First-principles data

| Formula | Method | Remark | Electronic dielectric constant | Static relative permittivity |
|---|---|---|---|---|
| a-SiCNH (atomic ratio Si:C:N:H = 45:22:11:22, density 2.372 g/cm³) | r²SCAN+rVV10 | a learned potential made the glass | 6.49 | 9.89 |
| a-Si0.44H0.3C0.19O0.07 (density 2.209 g/cm³) | r²SCAN+rVV10 | a learned potential made the glass | 6.66 | 9.40 |
| amorphous zirconium lanthanum oxynitride (Zr0.92La0.08O1.627N0.222) | r²SCAN+rVV10 | a learned potential made the glass | 5.19 | 25.9 |
| amorphous Hf52Si28La14Ti6 oxide | r²SCAN+rVV10 | a learned potential made the glass | 3.78 | 16.1 |